Computed values

Formula	Space group	Case	Method	Remark	Mean electron mass [electron masses]	expt.
C3H6N6O5	P2_1/c	at p = 6 GPa	optB88-vdW	-	4.86	-
Li2BaGeS4	P-42c	-	PBEsol	-	0.37	-
Y4C3	I-43d	at p = 4.5 GPa	r2SCAN	-	0.18	-
SiP2O6F2	P-3	ε_biax = +1.5% in the (0001) plane, all other strains zero	HSE06+D3	-	0.54	-
Mg2Pb3Se2Te3	Immm	-	PBEsol	-	0.27	-
NdOI	P4/nmm	-	HSE06+D3(BJ)	doubtful	7.56	-
Ga6AlPSb6	Imm2	-	HSE06	-	0.06	-
AgRb2Br7	I4/mmm	-	r2SCAN	-	0.21	-
CS14	R-3m	-1.5% biaxial strain parallel to (0001)	r²SCAN+D3(BJ)	-	0.58	-
wurtzite cadmium(II) selenide	-	+2.4% strain along [1-100], no Poisson relaxation	OFR2	-	0.08	unstrained CdSe (wurtzite, P63mc): electron mass = 0.13 m_e (300 K)
CdBe4S2Se3	I-4m2	-	PBEsol	-	0.34	-
Rb2CaMgAs2	P-4m2	-	PBEsol	-	0.15	-